Calculations on Pd5AuBi4 [Immm] (at 6 GPa) with DFT-PBEsol yield a volume per atom of 19.7 Å3/atom.
Calculations on La2Co2Si [R-3m] with MACE-MPA-0 (machine-learned potential) (remark: doubtful: the cell is unstable against strain in DFT) yield a GH of 23.11 GPa, a Young's modulus (Voigt–Reuss–Hill average) of 60.64 GPa, an elastic stiffness c11 of 122.0 GPa, an elastic stiffness c12 of 34.39 GPa, an elastic stiffness c13 of 29.69 GPa and an elastic stiffness c33 of 70.39 GPa.
Calculations on CSi3 [P3m1] with DFT-HSE06 yield a density of states N(E) averaged over approximately EF ± 0.4 eV of 0.105 states/eV per atom.
With DFT-r2SCAN, we obtain for SrIr2Si2 [I4/mmm] (-1.5% uniaxial strain along [100]) a volume per atom of 17.8 Å3/atom.
Calculations on YSc2Al2N5 [C2/m] (+0.5% biaxial strain in the (001) plane) with SCAN yield a calculated direct band gap of 1.589 eV.
With PET-OMat-S (machine-learned potential), we obtain for ThFe2Si2 [I4/mmm] an enthalpy of formation of -0.71 eV atom⁻¹.
Calculations on Sr3Sb2O8 [R-3m] (-1% biaxial strain in the (0001) plane) with DFT-r2SCAN (remark: doubtful) yield a hole effective mass (harmonic mean over directions) of 2.282 m0.
With DFT-r2SCAN, we obtain for Ta3Ti3Ir2 [R32] (on the lattice of Zr3Ti3Ir2) a ⟨dNN⟩ of 2.670 angstrom and an average distance from the Ta site to its 14 nearest neighbors of 3.035 angstrom.